Simulation summary

[DD-RSH-CAM] YAl3N4 (Cm), Zn on Al's site, an ordered alloy, on the 2a site with 4 N neighbours at a mean 1.96 Å (remark: this charge state isn't settled): distance from the Zn atom to its nearest neighbour, N (charge +3) = 1.92 Å, displacement of the Zn atom from the lattice site (charge +3) = 0.73 Å, distance from the Zn atom to its nearest neighbour, N (charge 0) = 2.05 Å, displacement of the Zn atom from the lattice site (charge 0) = 0.16 Å, distance from the Zn atom to its nearest neighbour, N (charge -1) = 2.09 Å, displacement of the Zn atom from the lattice site (charge -1) = 0.04 Å
[DD-RSH-CAM] cubic boron nitride, interstitial Zn atom (Zn_i) (remark: the guest may have taken a host atom's site): distance from the Zn atom to its nearest neighbour, N (charge 0) = 1.78 Å, distance from the Zn atom to its nearest neighbour, N (charge -1) = 1.82 Å, distance from the Zn atom to its nearest neighbour, N (charge -2) = 1.82 Å
[r2SCAN meta-GGA] α-Si3N4 (P31c), Zn on Si's site, on the 6c site with 4 N neighbours at a mean 1.73 Å (remark: this charge state isn't settled): distance from the Zn atom to its nearest neighbour, N (charge -4) = 1.92 Å, displacement of the Zn atom from the lattice site (charge -4) = 0.05 Å